Computed values

In-Ga-Zn oxide (amorphous, 2:3:1 metal atomic ratio), O atom (neighbours Ga at 1.80 Å (which has 3 O), Ga at 1.81 Å (4 O); 3.23 Å from the defect) at an O vacancy holding one H (charge 0; as H on metal; the missing O was bonded to 2 In, 1 Ga and 1 Zn; nearest metals In at 2.0 Å, Zn at 2.2 Å, Ga at 2.4 Å, In at 2.9 Å and Ga at 3.5 Å) by DFT-r2SCAN (remark: a learned potential made the glass; it may ionize in a larger cell; this form is never the stable one in HSE06) → s-projected atomic spin population (PAW sphere) 0.003 electrons, atomic p spin population (PAW sphere) 0.049 electrons
amorphous InGaZnO4 of low density (4.75 g/cm³), O atom (neighbours Zn at 2.01 Å (which has 4 O), In at 2.07 Å (6 O), In at 2.16 Å (4 O); 3.63 Å from the defect) at an O vacancy holding one H (charge 0; as H on metal; the missing O was bonded to 3 In; nearest metals In at 2.3 Å, In at 2.3 Å, In at 3.0 Å, Zn at 3.2 Å and Ga at 3.2 Å) by LAK on r²SCAN geometries (remark: a learned potential made the glass; this form is never the stable one in HSE06) → s-projected atomic spin population (PAW sphere) 0.008 electrons, atomic p spin population (PAW sphere) 0.089 electrons